First-principles data

Formula; Space group; Theory; Result
rhombohedral Rb3Sc3CrTe8; R-3m, rhombohedral; r²SCAN+rVV10; DOS at E_F with SOC 0.21 per eV per atom
hexagonal RbNa6Hg4; P-6m2, hexagonal; r²SCAN; DOS at E_F with SOC 0.40 per eV per atom
tetragonal Cu5AuGa2; I4/mmm, tetragonal; r²SCAN; DOS at E_F with SOC 0.29 per eV per atom
orthorhombic Nb12PtIn3; Pmmm, orthorhombic; r²SCAN; DOS at E_F with SOC 1.12 per eV per atom
CaPdSb; Pnma; r²SCAN; DOS at E_F with SOC 0.46 per eV per atom
orthorhombic Na2TlCaF8; Pmmm, orthorhombic; r²SCAN; DOS at E_F with SOC 0.34 per eV per atom
Ti2Bi3Sb; Fmm2; r²SCAN; DOS at E_F with SOC 0.33 per eV per atom
tetragonal YPt2Si2; I4/mmm, tetragonal; r²SCAN; "DOS at E_F with SOC 0.51 per eV per atom; cohesive energy including spin-orbit coupling 5.81 eV atom⁻¹"
HfCoRhZn; F-43m; r²SCAN; "DOS at E_F with SOC 0.26 per eV per atom; cohesive energy including spin-orbit coupling 4.88 eV atom⁻¹"
tetragonal SrAcNiO4; I4mm, tetragonal; r²SCAN+U; DOS at E_F with SOC 0.13 per eV per atom
orthorhombic WCr; Imma, orthorhombic; r²SCAN; "DOS at E_F with SOC 0.31 per eV per atom; cohesive energy including spin-orbit coupling 5.35 eV atom⁻¹"
orthorhombic Zr6IrPd5; Immm, orthorhombic; r²SCAN; DOS at E_F with SOC 0.92 per eV per atom
tetragonal CaGdPt2; P4/mmm, tetragonal; r²SCAN; DOS at E_F with SOC 0.40 per eV per atom
hexagonal BaPd3Sn2; P6/mmm, hexagonal; r²SCAN; DOS at E_F with SOC 0.64 per eV per atom
orthorhombic Hf3CSb; Cmcm, orthorhombic; r²SCAN; DOS at E_F with SOC 0.41 per eV per atom
trigonal YPtCrO6; P-31c, trigonal; r²SCAN; "DOS at E_F with SOC 0.45 per eV per atom; cohesive energy including spin-orbit coupling 5.31 eV atom⁻¹"
monoclinic Fr6I2Cl3; C2/m, monoclinic; r²SCAN+rVV10; DOS at E_F with SOC 0.14 per eV per atom
monoclinic PdPt5B3; C2/m, monoclinic; r²SCAN; DOS at E_F with SOC 0.32 per eV per atom
orthorhombic TaNb12Au3; Pmmm, orthorhombic; r²SCAN; DOS at E_F with SOC 1.06 per eV per atom
monoclinic BaAgSn2Se6; C2/c, monoclinic; r²SCAN+rVV10; DOS at E_F with SOC 0.30 per eV per atom
hexagonal HoPt2In; P6_3/mmc, hexagonal; r²SCAN; DOS at E_F with SOC 0.54 per eV per atom
tetragonal CoAuSn4; P4/mmm, tetragonal; r²SCAN; DOS at E_F with SOC 0.41 per eV per atom
Ca4AlSn3; Pmm2; r²SCAN; DOS at E_F with SOC 0.25 per eV per atom
tetragonal BaMg9Au2; I4_1/amd, tetragonal; r²SCAN; DOS at E_F with SOC 0.47 per eV per atom